Task: estimate the DFT (PBE) result for Cs2NO8I [I-4m2] (remark: doubtful: the average over energy may be far from the value at the Fermi level itself, and can even change the other way).
Answer: density of states within about 0.4 eV of the Fermi level 0.640 states/eV per atom

Q: What does DFT (PBEsol) give for a (001)-oriented Pd surface (7.7 Å thin film)?
A: The density of states within about 0.2 eV of the Fermi level is 2.088 states/eV per atom.

Q: What does DFT (PBE) give for C2SiTi [P3m1]?
A: The lattice constant a is 3.212 Å, the lattice constant c is 10.60 Å, the density is 3.506 g/cm³, the mean distance to the nearest neighbour is 1.942 Å and the shortest distance between two atoms is 1.873 Å.

Q: What does SevenNet-0 (machine-learned potential) give for AsBi4ITe4 [C2/m]?
A: The volume is 35.8 Å³/atom.

Task: estimate the hybrid DFT (HSE06) result for Cd8S3SeTe4 [P3m1].
Answer: calculated band gap 0.96 eV

Task: estimate the PBE+D3(BJ) result for a neutral Te interstitial in Sb2SSeTe [R3m] (35-atom cell).
Answer: calculated gap between filled and empty levels 0.156 eV

Task: estimate the DFT-LDA result for a sheet of Bi2Te2Se (under -1% of biaxial strain in its plane).
Answer: ionization potential 5.54 eV

Q: What does revPBE give for a (11-20)-oriented LuO3Y surface [P3m1] (7.2 Å thin film) (remark: doubtful: it includes the strain energy of another functional's geometry)?
A: The surface energy is 1.32 J/m2.

Task: estimate the DFT (PBEsol) result for the (100) surface of Ta5VC6 [C2/m] (19.8 Å film).
Answer: density of states within about 0.2 eV of the Fermi level 0.311 states/eV per atom

Task: estimate the DFT (PBEsol) result for a V(Pt)^{0} center in Pt (27-atom supercell, referenced to the pure elements).
Answer: formation energy 0.92 eV
Experimentally, Pt (fcc, Fm-3m) has a vacancy formation energy of 1.49 eV (monovacancy, from mono- and divacancy analysis of self-diffusion).

Task: estimate the PBE+D3(BJ) result for La substituting for Pt in HfPtSe4 [P-3m1] (1 in 4) (remark: doubtful).
Answer: density of states within about 0.4 eV of the Fermi level 0.260 states/eV per atom

Task: estimate the DFT (PBEsol) result for a (11-20)-oriented OTi surface [P-6m2] (7.0 Å thin film).
Answer: work function 3.79 eV
In the lab, OTi (phase not stated) shows a work function of 4.7 eV (photoemission spectroscopy).

Task: estimate the DFT (r2SCAN) result for substitutional vanadium on the niobium site in Hf2N6NbZr3 [P3m1] (1 of 4 replaced).
Answer: density of states within about 0.4 eV of the Fermi level 0.280 states/eV per atom

Q: What does WC give for Ba3S6Sr [Imm2] (remark: doubtful: it includes the strain energy of another functional's geometry)?
A: The energy of mixing from Ba2S3 and Sr2S3 in the I41md structure is 4.411 meV/atom.

Task: estimate the revPBE result for a P(As)^{0} center in AlAsGa3P3 [R3m] (32-atom supercell, referenced to the pure elements) (remark: doubtful: it includes the strain energy of another functional's geometry).
Answer: formation energy -0.37 eV

Task: estimate the PBEsol+D3(BJ) result for a (0001)-oriented dhcp Al surface (11.8 Å thin film).
Answer: work function 4.12 eV
Experiment gives Al (α-Al, fcc, Fm-3m) a work function of 4.28 eV.

Task: estimate the PBE0 result for a 2D form of GaInSSe [R3m] (N = 2 layers).
Answer: calculated smallest direct gap 2.768 eV

Task: estimate the vdW-DF-cx result for a V(Ge)^{0} center in GeO4Si [Cmmm] (periodic cell with 24 atoms) (remark: doubtful: the moment doesn't fit the electron count, so bands are partly filled on this k-mesh).
Answer: net spin moment of the cell 3.16 μB and largest spin moment on one atom 0.589 μB

Task: estimate the DFT (PBEsol) result for Cd2SSe [Pmn2_1].
Answer: shear modulus (Hill average) 16.44 GPa, Young's modulus (Hill average) 45.00 GPa, Poisson's ratio (Hill average) 0.368, longitudinal speed of sound in a polycrystal 3.868 km/s, transverse speed of sound in a polycrystal 1.766 km/s and elastic Debye temperature 198.9 K

Q: What does mBJ give for F2HfO2Sr [R3m]?
A: The calculated band gap is 6.23 eV.

Q: What does SevenNet-0 (machine-learned potential) give for a Ga(Si) center (site 1 of 2) in HfO8Si2Zr [I-4m2] (1 of 6 replaced)?
A: The substitution energy is 5.36 eV.

Q: What does rev-vdW-DF2 give for S6Sn2Zr [C2/m]?
A: The volume is 23.1 Å³/atom.

Task: estimate the DFT (PBEsol) result for a (11-20)-oriented GdN3Y2 surface [P-3m1] (3.4 Å thin film).
Answer: calculated band gap 0.60 eV

Task: estimate the Stillinger-Weber (force field) result for Zn2TeSe [Pmc21].
Answer: shear modulus (Hill average) 31.76 GPa, Young's modulus (Hill average) 83.39 GPa, highest zone-centre vibration of the computed cell 317.3 cm⁻¹, Poisson's ratio (Hill average) 0.313, longitudinal speed of sound in a polycrystal 4.620 km/s and transverse speed of sound in a polycrystal 2.410 km/s